First-principles data

| formula | space group | case | theory | remark | classical thermal barrier for hole capture from the 1D configuration-coordinate model, starting charge state -1 [eV] | nonradiative hole capture barrier in the Marcus approximation, charge state -1 before capture [eV] |
|---|---|---|---|---|---|---|
| monoclinic hafnium dioxide | P2$_1$/c, No. 14 | interstitial hydrogen neighboring strontium on the hafnium site, net spin 1 μB at charge 0 and 0 μB at charge -1 | HSE06 | one charge is never the lowest (negative U); the host also self-traps holes; from an extrapolated curve; such barriers missed their lab check, and real ones can be far lower | 0.02 | 0.04 |